Simulation summary

r²SCAN+rVV10 run on clean GaAs(110), neutral Be atom on Ga's site, 1.35 nm² cell finished: net atomic charge of Be from Bader analysis, top layer = 1.57 e, q(Be) from Bader partitioning, layer 2 = 1.56 e, third-layer Be Bader charge = 1.57 e, net Bader charge of the beryllium atom in the fourth atomic layer = 1.57 e, Bader charge of Be in the sixth atomic layer = 1.57 e